[MGGAC] LaYGeSe (R3m, #160), neutral antisite Ge on the Se sublattice, 28-atom cell: D(E) averaged from about 0.4 eV below to about 0.4 eV above EF = 0.447 states/eV per atom
[PBEsol] rhombohedral lanthanum cobalt manganite: D(E) averaged from about 0.4 eV below to about 0.4 eV above EF = 0.417 states/eV per atom, DOS spin polarization near EF = -59.92 %, maximum local spin moment = 2.635 μB